r2SCAN+rVV10+SOC gives the (10-10) surface plane of Mg-Y-Al compound MgYAl4 (#164) (9.5 Å thick) a near-Fermi-level density of states (DOS, window half-width ≈ 0.2 eV) of 0.525 states/eV per atom. r2SCAN+SOC gives the (11-20) surface of BaSrPt2Ga2 (P-3m1) (4.4 Å film) (remark: doubtful) a near-Fermi-level density of states (DOS, window half-width ≈ 0.2 eV) of 0.416 states/eV per atom.